Calculated properties

[optB88-vdW on rev-vdW-DF2 geometries] bare Al(111) surface, ordered monolayer of the phosphonic acid C10H6F17O3P (R-PO(OH)2 → RPO3* + H2, R = 1H,1H,2H,2H-perfluorodecyl), coverage 2.9 molecules nm⁻², 1 per surface cell (remark: not checked against measurements; noisy by about 0.05 eV): Φ_bare = 4.20 eV